[r²SCAN + T-matrix and Boltzmann transport] alpha-Al2O3, Cr_Al center, q = -1, S = 4/2, without phonon–carrier scattering, orientational average (remark: this method missed its lab check on dopants that give free carriers; the defect's scattering is probably a little low; leaves out scattering by the defect's spin or reorientation): lattice thermal conductivity at 300 K (1e17 defects/cm³) = 39.5 W/(m K), lattice thermal conductivity at 300 K (1e18 defects/cm³) = 39.3 W/(m K), lattice thermal conductivity at 300 K (1e19 defects/cm³) = 37.8 W/(m K), lattice thermal conductivity at 300 K (1e20 defects/cm³) = 28.8 W/(m K), lattice thermal conductivity at 300 K (1e21 defects/cm³) = 13.4 W/(m K)
[DFT-r2SCAN] amorphous oxide of In and Zn in the atomic ratio 2:1, Zn atom (neighbours O at 1.92, 1.94, 1.96 and 2.09 Å; nearest metal Zn at 2.97 Å; 2.47 Å from the defect) at interstitial H (charge +1; as a hydroxyl; nearest metals Zn at 2.4 Å, Zn at 2.5 Å, Zn at 2.5 Å, In at 2.8 Å and Zn at 2.9 Å) (remark: not checked against measurements; a learned potential made the glass; without the cell's charged background, about 0.2 eV higher per unit of positive charge; with the core hole its sign may differ): initial-state Zn 1s binding-energy shift (relative to its element's mean in the defect-free film) = 0.08 eV, initial-state Zn 1s binding-energy shift (relative to the same atom without the defect) = 0.55 eV
[ωB97M-V//r²SCAN+rVV10] Si3N4(0001) (beta phase) with surface concentrations of 6.0 × 10¹⁴ F/cm² and 6.0 × 10¹⁴ NH/cm², ligand transfer F* + Hacac → acac* + HF, which hands acac to a top Si atom (originally bonded to 3 N and 1 F), in-plane supercell area: 1.50 nm2 (remark: r2SCAN+rVV10 missed its lab check on barriers): activation barrier (from the adsorbed state) = 2.06 eV, transition-state energy (relative to the separated reactants) = 1.48 eV, reverse barrier (from the adsorbed products) = 1.26 eV, overall barrier (largest rise from any state to a later one, desorption included) = 2.06 eV
[r²SCAN ΔSCF on r²SCAN+rVV10 geometries] hydroxylated monoclinic HfO2(-111), with 2.3 terminal OH, 2.3 bridging OH and 2.3 H2O per nm², surface O atom (bonded to 3 Hf, and to Ta of the adsorbate; 1.2 Å below the adsorbate-free surface's top heavy atom) beside the adsorbed product of the step O-H* + Ta(NMe2)5 → O-Ta(NMe2)4* + HNMe2, coverage 0.76 per nm² (remark: its lab check passed, but had no case like this; the product may have lower forms): core-level O 1s binding energy (from the vacuum level of the adsorbate-free surface, calibrated to one measured line) = 534.79 eV, core-level O 1s binding-energy shift (relative to the substrate's own line) = 0.05 eV, initial-state part of the O 1s shift (relative to the substrate's own line) = 0.29 eV, final-state (screening) part of the O 1s shift (relative to the substrate's own line) = -0.24 eV
[r²SCAN on HSE06 geometries] C (Fd-3m, #227), Ag_C center, charge -1, spin 1, about C3v symmetry, nucleus: C with 4 C at 1.54 to 1.57 Å, 2.93 Å from the atom with the most spin, mean of 6 alike: net spin on the atom (in its Voronoi cell) = 0.010 electrons
[TASK on r²SCAN geometries] Mn-doped InGaZnO4 (R3m, 11.1% of Ga sites substituted, 1.4×10²¹ cm⁻³), layered Ga/Zn ordering, periodically repeated neutral impurities, r2SCAN lattice of the pure host crystal, spin-orbit coupling not included (remark: not checked against measurements): theoretical band gap of the undoped host = 2.671 eV
[harmonic transition-state theory on r²SCAN+rVV10//rev-vdW-DF2] reaction Ni(tmeda)Cl2* → Ni(tmeda)Cl* + Cl* on Al-terminated Ni2Al3(10-11), tmeda: tetramethylethylenediamine (remark: the same calculation in rev-vdW-DF2 missed its lab check on barriers; may be bound too weakly, as this method favours another spin; it probably has a faster way to split): log10 of the forward rate constant in s⁻¹ (200 °C) = 11.9, log10 of the forward rate constant in s⁻¹ (300 °C) = 12.0, log10 of the forward rate constant in s⁻¹ (400 °C) = 12.1, log10 of the backward rate constant in s⁻¹ (300 °C, per site at unit coverages) = 6.4, log10 of the reaction probability per collision from the gas (300 °C) = 0.0
[HSE06-D3(BJ)//r²SCAN+rVV10 with a ωB97M-V cluster correction] H-terminated Ge(110) (one H per surface Ge atom), etch step Br2(g) → Br (on a further Ge and a further Ge) + Br (on a further H), with the surface's Ge-Ge and Ge-H parted, which frees HBr (the first reaction of Br2 near the Ge-Ge back bond of (*Ge)(*GeH)2GeH), lateral cell size: 1.36 nm² (remark: not checked against measurements): adsorption energy before reaction (negative if bound) = -0.13 eV, reaction energy (from the separated reactants to the product) = -0.43 eV
[RPBE//rev-vdW-DF2] CH2CNCH adsorbed on CoSi2(110) exposing both Co and Si atoms (remark: the same calculation in rev-vdW-DF2 missed its lab check): formation energy (against CH4(g), NH3(g) and H2(g)) = 5.18 eV
[LAK on r²SCAN geometries] amorphous In-Ga-Zn oxide (In:Ga:Zn = 4:2:3), In atom (neighbours O at 2.17, 2.17, 2.17, 2.21, 2.22 and 2.35 Å; nearest metal Zn at 2.94 Å; 4.78 Å from the defect) at an O vacancy holding one H (charge 0; as H on metal; the missing O was bonded to 1 In, 1 Ga and 2 Zn; nearest metals Zn at 1.8 Å, Ga at 1.9 Å, Zn at 2.1 Å, In at 2.6 Å and Zn at 3.3 Å) (remark: not checked against measurements; a learned potential made the glass; it may ionize in a larger cell; the isotropic part lacks core polarization; this form is never the stable one in HSE06): isotropic ¹¹⁵In hyperfine coupling = 198 MHz, principal ¹¹⁵In hyperfine value (smallest in size) = 195 MHz, principal ¹¹⁵In hyperfine value (middle in size) = 196 MHz, principal ¹¹⁵In hyperfine value (largest in size) = 203 MHz
[HSE06 on r²SCAN geometries] amorphous oxide of In and Zn in the atomic ratio 1:2, O atom (bonded to 2 In and 2 Zn; to 2 In and 3 Zn without the defect; 3.14 Å from the defect) at an O vacancy (charge 0; the missing O was bonded to 2 In and 2 Zn; nearest metals Zn at 2.1 Å, Zn at 2.2 Å, In at 2.3 Å, In at 2.6 Å and Zn at 3.3 Å) (remark: such values missed their lab check; a learned potential made the glass; the sign means little, as η is near 1): quadrupole coupling C_Q of ¹⁷O = -3.08 MHz
[r²SCAN+rVV10] a shorted capacitor of wurtzite Al0.67Sc0.33N (0001) between Mo(110) electrodes, 8 cation planes thick, ordered alloy with zigzag chains of the rarer cation, bcc Mo strained to fit the film, single domain, with Ti in place of the metal of the electrode's first plane at its top interface, polarized away from the top interface, at the interface that the polarization points toward (remark: not checked against measurements): areal density of contacts from the film's Sc to the electrode's Mo = 18.1 per nm², shortest length of contacts from the film's Sc to the electrode's Mo = 2.78 Å, mean length of contacts from the film's Sc to the electrode's Mo = 3.48 Å
[r²SCAN molecular dynamics] (100)-oriented silicon with 13.5 × 10¹⁴ fluorine atoms/cm² added to its bare p(2×2) asymmetric-dimer surface, one impact of a neutral 25 eV Kr atom, normal impact, aimed 0.1 Å from the top Si atom, perpendicular distances of the path 1.30 Å to F 0.8 Å above the top and 1.50 Å to F 0.6 Å above the top, slab temperature 0 K, at the largest force on the projectile (remark: one trajectory, not a mean): force on the projectile = 27.9 eV/Å, distance from the projectile to the nearest Si atom = 1.75 Å, kinetic energy of the projectile = 7.94 eV
[ωB97M-V/C-PCM//B3LYP-D4] the aqueous cleavage of the Si-Si bond of SiF3-SiH2F (a cluster model of silicon) by F⁻, 3 further explicit waters, etchant at 1 mol/L, associative path (remark: this method missed its lab check; rough, as its top isn't a saddle): Gibbs energy barrier at 25 °C (largest rise from the reactants or any minimum reached first) = 78.2 kJ/mol, log10 of the Eyring rate per bond in s⁻¹ (25 °C, 1 mol/L of etchant) = -0.9
[DFT-PBEsol] single Ti adatom on a 3% biaxially stretched Ti(0001) surface (remark: the same calculation in r2SCAN+rVV10 missed its lab check on metal adatoms): adsorption energy from the free atom (negative if bound) = -4.919 eV
[r²SCAN+rVV10] pristine iridium (111) substrate, Ga atom (in C2H5Ga; bonded to C, and to 3 Ir of the surface) of reacted GaEt3 (split into C2H5Ga (on Ir) and 2 × C2H5 (on Ir)), 0.98 nm⁻² coverage (remark: other products may be lower): bond length Ga-C = 1.96 Å, shortest bond length Ga-Ir (to the surface) = 2.48 Å, longest bond length Ga-Ir (to the surface) = 2.54 Å, height above the adsorbate-free surface's top heavy atom = 2.0 Å